Simulation summary

With r2SCAN, we obtain for KVO$_2$(SeO$_4$)·3H$_2$O (P2$_1$) a root mean square displacement (RMSD) of O along the crystallographic a axis at 298 K of 0.126 Å, an rms displacement u$_{rms}$ of O along [010] at T = 298 K of 0.142 Å and a u$_{rms}$ of O along c at 298 K of 0.147 Å.
Calculations on VPd5 (Amm2) with r2SCAN+SOC yield a magnetic anisotropy energy density of 0.24 MJ/m³ and a magnetic anisotropy energy (MAE) of 0.13 meV per magnetic atom.
With HSE06+SOC, we obtain for Ba5Sn3 (I4/mcm) an intrinsic Seebeck coefficient at 300 K with DOS scattering of 4 μV K⁻¹.
Calculations on Fe incorporated on the Hf sublattice in ordered Hf$_{0.875}$Zr$_{0.125}$O$_2$ (P$\bar{1}$) (2i site, fractional coordinates 0.33, 0.59, 0.47, growth regime where this defect forms most readily) with r2SCAN with HSE06 band edges (remark: further charges may be stable) yield an E$_{form}$ (E$_F$ at midgap) of 0.46 eV.
Calculations on MnP-type IrSi (Pnma) with r2SCAN yield a V$_{zz}$ at the Ir nucleus of 26.2 ×10²¹ V/m², a quadrupole asymmetry parameter for iridium of 0.15, a magnitude of C$_Q$(Ir) of 517 MHz, a highest-frequency Ir NQR line of 260 MHz and a quadrupole asymmetry parameter for silicon of 0.18.
Calculations on glassy Sb$_{38}$Se$_{62}$ with r2SCAN with HSE06's shift yield a theoretical optical gap E$_{opt}$ from Tauc extrapolation of 1.499 eV and an index of refraction at 1550 nm of 3.103.
With r2SCAN+rVV10 with HSE06 band edges, we obtain for Fm-3m PtSn2(110) on Fm-3m PbSe(100) (remark: this method failed a lab check: a barrier's change between two metals on one substrate) a Schottky barrier to the conduction band of -0.07 eV.
Calculations on Ba$_3$ScIr$_2$O$_9$ (P$\bar{3}$m1) with r2SCAN yield a density of states at the Fermi level with spin-orbit coupling of 0.26 per eV per atom.
Calculations on a tetragonal W$_5$Si$_3$(101)/trigonal AlPO$_4$(10$\bar{1}$0) stack with r2SCAN+rVV10 yield an interface dipole potential of 1.18 eV.
Calculations on La$_2$Ir$_2$Si$_2$B (C2/m) with r2SCAN yield a magnitude of C$_Q$(Ir) of 124 MHz and a highest-frequency Ir NQR line of 71.0 MHz.
With r2SCAN, we obtain for ZrVAl (Imma) a Curie temperature T$_C$ of 752 K, a T$_{MF}$ of 1180 K, a Curie–Weiss temperature of -28 K and a magnon bandwidth of 485 meV.
Calculations on Cr on Ti's site in Pb2Ti3O8 (C2/m) (site 4h at 0 0.26 0.5, in the growth that favours it most) with r2SCAN+rVV10 with HSE06 band edges yield an E$_{form}$ (E$_F$ at midgap) of -0.20 eV.